Simulation summary

At the r2SCAN with HSE06 band edges level, chromium at an interstitial site in zinc-blende Ge0.5Si0.5 (remark: a lower state may be missing; unreliable, as a larger cell changes the relaxation energy greatly) shows a ⟨ħω⟩ (h⁺ capture, initial q = 0) of 37 meV.